Simulation summary

formula, space group, case, method, remark, high-frequency dielectric constant with the band gap corrected to the HSE06 value, static dielectric constant with the band gap corrected to the HSE06 value
SiBCP, P3m1, carriers: electrons, "PBEsol, with the gap widened to HSE06's", -, 7.9, 9.6
InGeS, P3̄m1, carriers: holes, "PBEsol, with the gap widened to HSE06's", -, 8.7, 10.8
RuBr₂, P3̄m1, carriers: holes, "PBEsol, with the gap widened to HSE06's", -, 7.1, 7.5
Al2SiO5, Cmcm, carriers: holes, "PBEsol, with the gap widened to HSE06's", -, 2.8, 10.8
TmMgAgAs₂, P3m1, carriers: holes, "PBEsol, with the gap widened to HSE06's", 4f levels left out, 13.5, 23.8
CuAlS₂, P4̄2c, -, "PBEsol, with the gap widened to HSE06's", -, 5.6, 7.6
zinc-blende Sn₀.₅Si₀.₅, -, carriers: holes, "PBEsol, with the gap widened to HSE06's", -, 15.1, 15.4
ScNiAs, F-43m, carriers: holes, "PBEsol, with the gap widened to HSE06's", -, 16.3, 19.9
Th3P4-type Th₃As₄, -, carriers: electrons, "PBEsol, with the gap widened to HSE06's", -, 22.7, 36.9
BaMg₂BiSb, P3m1, carriers: electrons, "PBEsol, with the gap widened to HSE06's", -, 10.9, 18.2
α-AgGaO₂, R3̄m, carriers: electrons, "PBEsol, with the gap widened to HSE06's", -, 5.3, 10.5
BeTe, F4̄3m, carriers: holes, "PBEsol, with the gap widened to HSE06's", -, 6.7, 7.9
ordered Ge₀.₅Si₀.₅, P6̄m2, carriers: holes, "PBEsol, with the gap widened to HSE06's", -, 13.3, 13.3
ordered Ge₀.₅Si₀.₅C, Pmc2₁, carriers: holes, "PBEsol, with the gap widened to HSE06's", -, 6.8, 10.1
wurtzite AlP, P63mc, carriers: holes, "PBEsol, with the gap widened to HSE06's", -, 7.5, 9.8
SiSeS, Pmmn, carriers: electrons, "PBEsol, with the gap widened to HSE06's", -, 5.5, 8.0
AgZn₂InSe₄, I4̄2m, carriers: electrons, "PBEsol, with the gap widened to HSE06's", -, 7.1, 10.4
r-BS, -, carriers: electrons, "PBEsol, with the gap widened to HSE06's", -, 5.8, 6.1
GaGeO₂N, C2/m, carriers: electrons, "PBEsol, with the gap widened to HSE06's", -, 4.4, 11.6
YS₂, C2/m, -, "PBEsol, with the gap widened to HSE06's", -, 6.0, 11.3
HgZn₂BeSe₄, I4̄, carriers: electrons, "PBEsol, with the gap widened to HSE06's", -, 6.8, 11.2
zinc-blende AlSb, -, carriers: electrons, "PBEsol, with the gap widened to HSE06's", -, 10.6, 11.9
GeO₂, Pa3̄, carriers: electrons, "PBEsol, with the gap widened to HSE06's", -, 4.8, 19.7
half-Heusler ZrCoAs, -, carriers: holes, "PBEsol, with the gap widened to HSE06's", -, 15.6, 24.8